With GGA-PBE, we obtain for KLuSTe [R3m] a heat of formation of -1.57 eV per atom. With GGA-PBE, we obtain for orthorhombic Ag<sub>2</sub>GaAlS<sub>4</sub> [Aem2] a heat of formation of -0.58 eV per atom. With SCAN, we obtain for InGaAs2 [Aem2] a heat of formation of -0.34 eV per atom. With DFT-LDA, we obtain for In2Ga [P-62m] a heat of formation of 0.05 eV per atom. With MACE-MPA-0 (machine-learned potential), we obtain for In4PSb3 [Pmm2] a heat of formation of -0.13 eV per atom. With GGA-PBE, we obtain for orthorhombic YReOs<sub>2</sub>Si<sub>2</sub> [Cmmm] a heat of formation of -0.38 eV per atom. With GGA-PBEsol, we obtain for tetragonal CsRbI<sub>2</sub> [P4/mmm] a heat of formation of -1.68 eV per atom. Calculations on cubic Sr<sub>2</sub>LaIn [Fm-3m] with GGA-PBE yield a heat of formation of 0.03 eV per atom. With GGA-PBEsol, we obtain for monoclinic YSc<sub>2</sub>N<sub>3</sub> [P2/m] a heat of formation of -1.96 eV per atom. With TPSS, we obtain for rhombohedral Li<sub>2</sub>NbBiO<sub>6</sub> [R3] (remark: doubtful: it includes the strain energy of another functional's geometry) a heat of formation of -1.80 eV per atom. Calculations on SrHg2As2 [I4/mmm] with DFT-LDA (remark: doubtful: it includes the strain energy of another functional's geometry) yield a heat of formation of -0.39 eV per atom. Calculations on Pb2TiSnO6 [Pmm2] with GGA-PBEsol yield a heat of formation of -1.90 eV per atom. With PBEsol+D3(BJ), we obtain for monoclinic AgAlCl<sub>2</sub>Br<sub>2</sub> [Cm] (remark: doubtful: it includes the strain energy of another functional's geometry) a heat of formation of -1.11 eV per atom. With DFT-LDA, we obtain for monoclinic AuCu<sub>3</sub>Sn<sub>4</sub> [C2/m] (remark: doubtful: it includes the strain energy of another functional's geometry) a heat of formation of -0.08 eV per atom. Calculations on rhombohedral GeSi<sub>7</sub>C<sub>8</sub> [R3m] with PET-OMat-S (machine-learned potential) yield a heat of formation of -0.18 eV per atom. Calculations on monoclinic Ag<sub>2</sub>In<sub>2</sub>Sn [Cm] with DFT-LDA yield a heat of formation of 0.06 eV per atom.